amorphous In-Ga-Zn oxide (In:Ga:Zn = 2:1:1), O atom (bonded to 2 In, 1 Ga and 1 Zn; 2.95 Å from the defect) at interstitial H (charge -1; as H on metal; nearest metals Ga at 1.6 Å, Zn at 2.4 Å, In at 2.7 Å, In at 3.3 Å and In at 3.3 Å)
functional: DFT-r2SCAN
remark: such values missed their lab check; a learned potential made the glass; usually not the lowest form at this charge; the sign means little, as η is near 1
C_Q(¹⁷O): -2.99 MHz
EFG asymmetry parameter η: 0.90

amorphous InGaZnO4 of low density (4.75 g/cm³), O atom (bonded to 1 In, 1 Ga and 1 Zn at 1.82 to 2.11 Å), defect-free, quenched sample 2
functional: DFT-r2SCAN
remark: such values missed their lab check; a learned potential made the glass
C_Q(¹⁷O): 5.57 MHz
EFG asymmetry parameter η: 0.62

indium zinc oxide (amorphous, 1 In per 3 Zn), O atom (bonded to 1 In and 3 Zn at 1.94 to 2.15 Å), pristine, quenched model 4
functional: DFT-r2SCAN
remark: such values missed their lab check; a learned potential made the glass
C_Q(¹⁷O): -2.47 MHz
EFG asymmetry parameter η: 0.26

amorphous In-Zn oxide (In:Zn = 1:1), O atom (bonded to 2 In and 2 Zn; to 3 In and 1 Zn without the defect; 2.37 Å from the defect) at an O vacancy holding one H (charge +1; as H on metal; the missing O was bonded to 1 In and 3 Zn; nearest metals Zn at 1.9 Å, Zn at 2.0 Å, Zn at 2.1 Å, Zn at 2.7 Å and In at 3.0 Å)
functional: DFT-r2SCAN
remark: such values missed their lab check; a learned potential made the glass; includes a lasting rearrangement of the glass
C_Q(¹⁷O): -2.16 MHz
EFG asymmetry parameter η: 0.80

gallium zinc oxide (amorphous, 2 Ga per 1 Zn), O atom (bonded to 1 Ga and 2 Zn; 2.35 Å from the defect) at interstitial H (charge -1; as a hydroxyl; nearest metals Ga at 2.5 Å, Ga at 2.5 Å, Zn at 2.6 Å, Zn at 2.7 Å and Ga at 3.1 Å)
functional: HSE06 on r2SCAN geometries
remark: such values missed their lab check; a learned potential made the glass; metals trap two of the electrons, and in HSE06 such forms are almost never as stable as charge +1; includes a lasting rearrangement of the glass; the sign means little, as η is near 1
C_Q(¹⁷O): 4.87 MHz

In$_{2}$O$_{3}$ with an amorphous structure, O atom (bonded to 4 In; 3.93 Å from the defect) at interstitial H (charge -1; as a hydroxyl; nearest metals In at 2.6 Å, In at 2.7 Å, In at 2.8 Å, In at 2.9 Å and In at 3.0 Å)
functional: DFT-r2SCAN
remark: such values missed their lab check; a learned potential made the glass; metals trap two of the electrons, and in HSE06 such forms are almost never as stable as charge +1; includes a lasting rearrangement of the glass
C_Q(¹⁷O): 2.75 MHz
EFG asymmetry parameter η: 0.72

amorphous InGaZnO_x (In/Ga/Zn molar ratio 3/2/1), O atom (bonded to 2 In and 1 Ga; 2.96 Å from the defect) at an O vacancy (charge 0; the missing O was bonded to 2 In, 1 Ga and 1 Zn; nearest metals Zn at 1.7 Å, Ga at 1.7 Å, In at 2.6 Å, In at 3.0 Å and In at 3.7 Å)
functional: LAK on r2SCAN geometries
remark: such values missed their lab check; a learned potential made the glass
C_Q(¹⁷O): 4.44 MHz

amorphous InGaZnO_x (In/Ga/Zn molar ratio 1/3/2), O atom (bonded to 1 In and 2 Ga; 3.94 Å from the defect) at an O vacancy (charge 0; the missing O was bonded to 1 Ga and 3 Zn; nearest metals Zn at 1.4 Å, Ga at 1.6 Å, Zn at 2.0 Å, Zn at 2.0 Å and Ga at 3.1 Å)
functional: LAK on r2SCAN geometries
remark: such values missed their lab check; a learned potential made the glass
C_Q(¹⁷O): 5.16 MHz

indium gallium oxide (amorphous, 1 In per 1 Ga), O atom (neighbours Ga at 1.97 Å (which has 3 O), Ga at 1.98 Å (6 O), In at 2.08 Å (5 O), Ga at 2.28 Å (5 O); 2.54 Å from the defect) at an O vacancy holding two H (charge 0; as two H on metals; the missing O was bonded to 1 In and 2 Ga; nearest metals Ga at 1.9 Å, Ga at 2.0 Å, In at 2.2 Å, In at 3.5 Å and Ga at 3.7 Å)
functional: HSE06 on r2SCAN geometries
remark: such values missed their lab check; a learned potential made the glass
C_Q(¹⁷O): 4.14 MHz
EFG asymmetry parameter η: 0.72

amorphous InGaZnO_x (In/Ga/Zn molar ratio 2/2/1), O atom (bonded to 2 In, 1 Ga and 1 Zn; 3.95 Å from the defect) at interstitial H (charge -1; as a hydroxyl; nearest metals Zn at 2.5 Å, Ga at 2.5 Å, In at 2.8 Å, Zn at 2.8 Å and In at 3.0 Å)
functional: DFT-r2SCAN
remark: such values missed their lab check; a learned potential made the glass; metals trap two of the electrons, and in HSE06 such forms are almost never as stable as charge +1
C_Q(¹⁷O): -2.76 MHz
EFG asymmetry parameter η: 0.61

amorphous InGaZnO_x (In/Ga/Zn molar ratio 1/4/1), O atom (bonded to 4 Ga at 1.95 to 2.08 Å), pristine, quenched model 2
functional: HSE06 on r2SCAN geometries
remark: such values missed their lab check; a learned potential made the glass
C_Q(¹⁷O): 2.48 MHz

amorphous InGaZnO_x (In/Ga/Zn molar ratio 4/2/3), O atom (bonded to 1 In and 3 Zn; 2.94 Å from the defect) at interstitial H (charge -1; as a hydroxyl; nearest metals Zn at 2.3 Å, Zn at 2.5 Å, Zn at 2.7 Å, In at 2.7 Å and In at 2.8 Å)
functional: LAK on r2SCAN geometries
remark: such values missed their lab check; a learned potential made the glass; it may ionize in a larger cell; metals trap two of the electrons, and in HSE06 such forms are almost never as stable as charge +1
C_Q(¹⁷O): -3.05 MHz